The etch step (*Si)(*SiH)SiF2 + HF(g) + NH3(g) → (*Si)SiF3 + *SiH2 + NH3(g) (HF breaking the Si-Si chain bond, with NH3 as the proton's relay; once the site has reacted with 1 HF) on Si(110):H (1 H per top Si) (periodic slab with a lateral area of 1.25 nm²) was studied in rev-vdW-DF2//r²SCAN+rVV10 (remark: r2SCAN+rVV10 missed its lab check on barriers), where its activation barrier (from an intermediate) equals 0.84 eV, its transition-state energy (relative to the separated reactants) equals -0.09 eV, its reverse barrier (from the adsorbed products) equals 0.83 eV and its overall barrier (largest rise from any state to a later one, desorption included) equals 0.87 eV. The reaction O-SiMe2(NMe2)* + O3 → O-SiMe2(NMeCH2-OOOH)* (oxidant's insertion; following O-H* + SiMe2(NMe2)2 → O-SiMe2(NMe2)* + HNMe2; the grafted Si is bonded to one O of the surface) on hydroxylated α-cristobalite SiO$_{2}$(101) with 4.9 single silanols per nm² (1.63 nm² slab cell) was studied in HSE06-D3(BJ)//r²SCAN+rVV10 (remark: not checked against measurements; a lower path may exist; one determinant describes ozone poorly; the surface has already gained unpaired spins), where its activation barrier (from the adsorbed state) equals 0.04 eV. The etch step *RuO + *F → RuOF(g) (the Ru is an adatom, and takes F from the terrace) on Ru(0001) with 8.9 F per nm² on its terrace (1.01 nm² cell) was studied in RPBE//r²SCAN+rVV10 (remark: not checked against measurements; a structure isn't fully relaxed; its electronic state is in doubt), where its activation barrier (from the start of the path) equals 0.00 eV and its reverse barrier (from the adsorbed products) equals 1.33 eV. Within ωB97M-V//r²SCAN+rVV10, the reaction N-H* + WF6 → N-WF5* + HF (first ligand exchange) on β-Si$_{3}$N$_{4}$(0001) surface with 6.0 NH$_{2}$/nm² and 6.0 NH/nm² (1.50 nm² slab cell) (remark: r2SCAN+rVV10 missed its lab check on barriers; other bonds change too) is found to have an activation barrier (from the adsorbed state) of 1.08 eV, a transition-state energy (relative to the separated reactants) of 0.08 eV, a reverse barrier (from the adsorbed products) of 0.73 eV and an overall barrier (largest rise from any state to a later one, desorption included) of 1.08 eV. Within r²SCAN+rVV10, the reaction OH* + APTES → C9H22NO3Si* + H2O (APTES = (3-aminopropyl)triethoxysilane) on amorphous Al$_{2}$O$_{3}$ surface with an OH density of 7.2 nm⁻² (lateral cell area: 1.11 nm²) (remark: this method missed its lab check on barriers; a lower path may exist; crowded by its periodic images; one patch of a glass that a learned potential made; the slab has a lower form) is found to have an activation barrier (from the adsorbed state) of 1.65 eV and a transition-state energy (relative to the separated reactants) of -0.66 eV. The etch step (*GeH)(*Si)2SiF + HF(g) + H2O(g) → (*Si)2SiF2 + *GeH2 + H2O(g) (HF breaking the Si-Ge dimer bond, with H2O as the proton's relay) on Si0.5Ge0.5(100)-(2×1), with one H on each dimer atom (at the Si that starts bonded to F at 1.62, Si at 2.35, Si at 2.36 and Ge at 2.46 Å, whose 2.46 Å bond breaks, 1.22 nm² cell) was studied in HSE06-D3(BJ)//r²SCAN+rVV10 (remark: r2SCAN+rVV10 missed its lab check on barriers; one random arrangement of the alloy), where its activation barrier (from the adsorbed state) equals 0.91 eV, its transition-state energy (relative to the separated reactants) equals 0.14 eV, its reverse barrier (from the adsorbed products) equals 1.66 eV and its overall barrier (largest rise from any state to a later one, desorption included) equals 0.91 eV. Within HSE06-D3(BJ)//r²SCAN+rVV10 with a CCSD(T) cluster correction, the etch step H(g) → H (on its neighbour Ge), with none of the surface's bonds parted (the first reaction of H• near the Ge-Ge back bond of (*Ge)3GeCl) on (111) surface of germanium with one Cl atop every top-layer Ge atom (lateral cell area of 1.25 nm²) (remark: this method missed its lab check on barriers; a lower path may exist; another bond may react more easily; semilocal DFT tends to lower or remove radicals' barriers; the saddle may be that of another motion) is found to have an activation barrier (from the adsorbed state) of 0.18 eV, a transition-state energy (relative to the separated reactants) of 0.17 eV and an overall barrier (largest rise from any state to a later one) of 0.18 eV. Within ωB97M-V//r²SCAN+rVV10, the reaction N-H* + SiH3Cl → N-SiH3* + HCl on amorphous Si$_{2}$N$_{2}$O (1.7 NH$_{2}$/nm², 3.4 OH/nm², 3.4 NH/nm²) (lateral cell area: 1.18 nm²) (remark: r2SCAN+rVV10 missed its lab check on barriers; its edge-sharing tetrahedra may be unusually reactive; one patch of a glass that a learned potential made; the saddle may be that of another motion; the slab has a lower form) is found to have an activation barrier (from the adsorbed state) of 0.72 eV and a transition-state energy (relative to the separated reactants) of 0.23 eV. Within RPBE//r²SCAN+rVV10, the reaction HfCpCl3 → Hf(C5H5)Cl2* + Cl* (HfCpCl3 = trichloro(cyclopentadienyl)hafnium) on clean Cu(111) (lateral cell area: 0.88 nm²) (remark: r2SCAN+rVV10 missed its lab check on barriers) is found to have an activation barrier (from the adsorbed state) of 0.11 eV and a transition-state energy (relative to the separated reactants) of 1.28 eV. The reaction O-H* + Mo(NMe2)4 → O-Mo(NMe2)3* + HNMe2 (Mo(NMe2)4 = tetrakis(dimethylamido)molybdenum) on model native oxide of Mo: a-MoO$_{3}$, 4.1 OH nm⁻² (lateral cell area: 1.46 nm²) was studied in HSE06-D3(BJ)//r²SCAN+rVV10 (remark: r2SCAN+rVV10 missed its lab check on barriers; a higher saddle may lie on the way; a structure isn't fully relaxed; an unconfirmed saddle; one patch of a glass that a learned potential made), where its activation barrier (from the adsorbed state) equals 1.05 eV and its transition-state energy (relative to the separated reactants) equals -2.00 eV. Within optB88-vdW//r²SCAN+rVV10, the reaction Ru(acac)2(CO)2 → Ru(acac)(CO)2* + acac* (Ru(acac)2(CO)2 = bis(acetylacetonato)dicarbonylruthenium) on clean W(110) (lateral cell area: 1.48 nm²) (remark: r2SCAN+rVV10 missed its lab check on barriers; crowded by its periodic images; the adsorbed molecule has a nearly broken bond; the saddle covers only part of the step) is found to have an activation barrier (from the adsorbed state) of -0.02 eV. The reaction N-H* + Ru(PhEt)(Et-chd) → N-Ru(Et-chd)(PhEt·H)* (Ru(PhEt)(Et-chd) = (1-ethyl-1,4-cyclohexadiene)(ethylbenzene)ruthenium) on AlN(0001) with 75% of the surface Al atoms bearing NH$_{2}$ and 25% bearing NH$_{3}$ (lateral cell area: 1.00 nm²) was studied in r²SCAN+rVV10 (remark: this method missed its lab check on barriers; a lower path may exist; crowded by its periodic images; the polar slab has an unscreened field), where its activation barrier (from the adsorbed state) equals 3.06 eV and its transition-state energy (relative to the separated reactants) equals 2.14 eV. Within r²SCAN+rVV10, the etch step *Hf + *OH + HF(g) + NH3(g) → *Hf-F + H2O(g) + NH3(g) (HF turning OH into H2O, with NH3 as the proton's relay) on aminated monoclinic HfO$_{2}$ (001), bearing 3.8 bridging NH$_{2}$ per nm² and 3.8 bridging OH per nm² (lateral cell area of 1.06 nm²) (remark: not checked against measurements; the barrier may be largely the molecule's release from another site; the surface is metastable, as it has a lower form) is found to have an activation barrier (from the adsorbed state) of 0.51 eV and a transition-state energy (relative to the separated reactants) of -1.33 eV. The etch step NF3(g) → 3 F (each on 3 Ti) + N (on 3 Ti) (NF3 breaking its N-F bond) on bare Ti(0001) (1.19 nm² cell) was studied in RPBE//r²SCAN+rVV10 (remark: not checked against measurements; its electronic state is in doubt; r2SCAN+rVV10's magnetism here may be an artefact), where its activation barrier (from the adsorbed state) equals 0.00 eV, its transition-state energy (relative to the separated reactants) equals 0.14 eV, its reverse barrier equals 15.75 eV and its overall barrier (largest rise from any state to a later one) equals 0.14 eV. The reaction O-H* + MoOCl4 → O-MoCl4(OH)* on O-terminated TiN(111) with 1 ML O on the sites of the next N layer and H on 1/3 of the O atoms (lateral cell area: 0.93 nm²) was studied in rev-vdW-DF2//r²SCAN+rVV10 (remark: r2SCAN+rVV10 missed its lab check on barriers; includes a rearrangement of the surface), where its activation barrier (from the adsorbed state) equals 0.62 eV. The reaction NH3(g) + C2H5* → NH2* + C2H6(g) (exchange with a surface group; the molecule's H atom bonds to the surface group's C atom, and the rest of the molecule stays on the surface) at a surface Ga atom on otherwise clean GaN(11-20) (a neighbouring N bears H, 1.14 nm² cell) was studied in RPBE//r²SCAN+rVV10 (remark: not checked against measurements), where its activation barrier (from the adsorbed state) equals 1.73 eV, its transition-state energy (relative to the separated reactants) equals 0.91 eV and its reverse barrier (from the adsorbed products) equals 1.27 eV.